## tetragonal CoMg3In in P4/mmm
r²SCAN results
density of states within about 0.4 eV of the Fermi level: 0.492 states/eV per atom

## tetragonal NbPt6In in P4/mmm
HSEsol results
density of states within about 0.4 eV of the Fermi level: 0.202 states/eV per atom

## Mn3AuN in Pm-3m, As substituting for N, 1 in 8
r²SCAN results
remark: not the ground state
density of states within about 0.4 eV of the Fermi level: 0.295 states/eV per atom
spin polarisation near the Fermi level: -19.46 %
net spin moment of the cell: 88.31 μB
largest spin moment on one atom: 3.577 μB

## orthorhombic Zr3NbTi2Ge4 in Amm2
GGA-PBEsol results
density of states within about 0.4 eV of the Fermi level: 0.756 states/eV per atom
energy of mixing from Zr2TiGe2 and Nb2TiGe2 in the P4/mbm structure: 6.822 meV/atom

## Rh3Pt in Pm-3m, Ag substituting for Rh, 1 in 24
GGA-PBEsol results
density of states within about 0.4 eV of the Fermi level: 1.485 states/eV per atom

## V5B2C in I4/mcm, Ti substituting for V (8-fold site), 10% Ti
r²SCAN results
density of states within about 0.4 eV of the Fermi level: 0.522 states/eV per atom

## D024 TiPt3
LDA results
density of states within about 0.4 eV of the Fermi level: 0.566 states/eV per atom

## hexagonal Ti2Cr2AlC3 in P63/mmc
GGA-PBEsol results
density of states within about 0.4 eV of the Fermi level: 0.556 states/eV per atom
spin polarisation near the Fermi level: 18.53 %
shear modulus (Hill average): 139.4 GPa
Young's modulus (Hill average): 331.7 GPa
elastic constant C11: 369.8 GPa
elastic constant C12: 64.60 GPa

## monoclinic Hf5NbIn2 in C2/m
r²SCAN results
density of states within about 0.4 eV of the Fermi level: 0.817 states/eV per atom

## Ba2In7Al in P-4m2, neutral H interstitial, 40-atom cell
optB88-vdW results
density of states within about 0.4 eV of the Fermi level: 0.304 states/eV per atom

## Fe3Si in Fm-3m, Ta substituting for Fe (next to 4 Fe and 4 Si), 1 in 24
BEEF-vdW results
density of states within about 0.4 eV of the Fermi level: 0.816 states/eV per atom
spin polarisation near the Fermi level: -8.86 %
net spin moment of the cell: 40.36 μB
largest spin moment on one atom: 2.541 μB

## cubic RuIr3 in Pm-3m, Cu substitutional on Ir, 1/24 substitution
HSE06 results
density of states within about 0.4 eV of the Fermi level: 0.639 states/eV per atom

## PtNiCu2 in I4/mmm, Rh substituting for Ni, 1 in 8
AM05 results
density of states within about 0.4 eV of the Fermi level: 1.379 states/eV per atom
spin polarisation near the Fermi level: -13.09 %
net spin moment of the cell: 2.414 μB
largest spin moment on one atom: 0.242 μB

## monoclinic SrPd2Ga in C2/m, Zn substitutional on Ga (site 2 of 2), 1/9 substitution
r²SCAN results
density of states within about 0.4 eV of the Fermi level: 0.376 states/eV per atom

## tetragonal La8SiBi5 in I-4, neutral interstitial O, 28-atom supercell
optPBE-vdW results
density of states within about 0.4 eV of the Fermi level: 0.841 states/eV per atom

## trigonal ordered Ta2.5Nb1.5CN in P3m1, neutral Ta vacancy defect (site 3 of 5), 48-atom supercell
LDA results
density of states within about 0.4 eV of the Fermi level: 0.419 states/eV per atom

## cubic CrMn2Si in Fm-3m, Cd substitutional on Mn, 1/16 substitution
GGA-PBEsol results
density of states within about 0.4 eV of the Fermi level: 0.857 states/eV per atom

## triclinic NiCu7Zn4 in P-1, Fe substitutional on Cu (next to 7 Cu, 2 Ni and 3 Zn), 1/14 substitution
GGA-PBEsol results
density of states within about 0.4 eV of the Fermi level: 0.401 states/eV per atom
spin polarisation near the Fermi level: -20.21 %
net spin moment of the cell: 3.16 μB
largest spin moment on one atom: 2.634 μB

## rhombohedral TiTaC in R3m, Zr substitutional on Ta (site 1 of 2), 1/8 substitution
AM05 results
density of states within about 0.4 eV of the Fermi level: 0.652 states/eV per atom

## tetragonal Sr2Pt4Zn3Al in P-4m2, Cu substitutional on Pt (site 2 of 3), with 12.5% copper
vdW-DF3-opt2 results
density of states within about 0.4 eV of the Fermi level: 0.394 states/eV per atom

## tetragonal TiAg3Zn12 in P4/mmm, In substitutional on Ag (site 1 of 2), 1/6 substitution
GGA-PBEsol results
density of states within about 0.4 eV of the Fermi level: 0.344 states/eV per atom

## tetragonal Co4Pt5Zn in P4/mmm
r²SCAN results
density of states within about 0.4 eV of the Fermi level: 0.736 states/eV per atom
spin polarisation near the Fermi level: -61.10 %
largest spin moment on one atom: 2.143 μB

## hexagonal ordered Hf0.5Ti0.5As0.5P0.5 in P-6m2
optB88-vdW results
density of states within about 0.4 eV of the Fermi level: 0.356 states/eV per atom

## Ta8VN9 in R3m, far pair
GGA-PBEsol results
density of states within about 0.4 eV of the Fermi level: 0.079 states/eV per atom